DFT results

crystal; symmetry; method; density ρ [g cm⁻³]; signed distance to the hull of all other phases (positive above) [meV per atom]
W2Y2O7; C2/m; r2SCAN+U; 7.98; 52